First-principles data

bare Cu(111) surface, surface Cu atom (bonded to 9 Cu, and to B and Br of the adsorbate; 0.1 Å above the adsorbate-free surface's top heavy atom; one of 3 alike) beside intact adsorbed BBr3, 1.14 nm⁻² coverage by r²SCAN ΔSCF on r²SCAN+rVV10 geometries (remark: its lab check passed, but had no case like this; at best metastable, as a reacted form is lower) -> binding energy of the Cu 2p3/2 photoemission line (zero at the Fermi level, calibrated using one measured line) 932.89 eV, Cu 2p3/2 binding energy shift relative to the substrate peak 0.09 eV, initial-state term of ΔE$_{B}$(Cu 2p3/2) relative to the substrate line 0.12 eV, final-state component of the Cu 2p3/2 CLS (referenced to the substrate line) -0.03 eV